1. rock-salt TbAs (100)/hexagonal Nb<sub>2</sub>AlC (0001): r2SCAN+rVV10 work of separation 2.70 J/m^2, shortest interatomic distance across the interface 2.66 angstrom, contact potential difference -0.86 eV
2. cubic Sc<sub>3</sub>InN (100)/trigonal BaMg<sub>2</sub>As<sub>2</sub> (10-11): r2SCAN+rVV10 (remark: this method failed a lab check: work of separation) work of separation 1.10 J/m^2